We ran DFT (r2SCAN) on Mn1 Nb2 Se4 in C2/m, #12 (opposite spins on successive (010) layers) (remark: doubtful: it includes the strain energy of another functional's geometry) and found that its energy relative to the FM-initialized state is -10.24 meV per Mn atom. When B6 Mn5 in Cmmm, #65 (non-spin-polarized) is calculated with r²SCAN+rVV10 (remark: doubtful: it includes the strain energy of another functional's geometry), the energy relative to the FM-initialized state is 532.7 meV per Mn atom. We ran HISS on Y3MnAl3SiGe in P-6 (no spin) (remark: doubtful: it includes the strain energy of another functional's geometry) and found that its energy relative to the FM-initialized state is 2564 meV per Mn atom. When Ag3 Mn1 Se4 in I-42m, #121 (non-spin-polarized) is calculated with DFT (r2SCAN) (remark: doubtful: it includes the strain energy of another functional's geometry), the energy relative to the FM-initialized state is 992.7 meV per Mn atom. We ran BEEF-vdW on Mn1 S4 Sn1 in P2/m, #10 (non-spin-polarized) (remark: doubtful: it includes the strain energy of another functional's geometry) and found that its energy relative to the FM-initialized state is 1231 meV per Mn atom. When As2 Ba2 Mn1 O2 Zn2 in I4/mmm, #139 (opposite spins on successive (001) layers) is calculated with WC (remark: doubtful: it includes the strain energy of another functional's geometry), the energy relative to the FM-initialized state is -5.36 meV per Mn atom. When Mn1 Se5 Ta1 in P21/m, #11 (opposite spins on successive (010) layers) is calculated with DFT (LDA) (remark: doubtful: it includes the strain energy of another functional's geometry), the energy relative to the FM-initialized state is -36.49 meV per Mn atom. When Cd1 Mn1 S1 Se1 in Pmm2, #25 (opposite spins on successive (010) layers) is calculated with SCAN+rVV10 (remark: doubtful: it includes the strain energy of another functional's geometry), the energy relative to the FM-initialized state is -69.35 meV per Mn atom.